{"formula": "tetragonal Zn2SnSiAs4(001)", "sg": "I-42m, No. 121", "xc": "r²SCAN+rVV10", "remark": "may be polar", "surface energy [J/m²]": 1.40}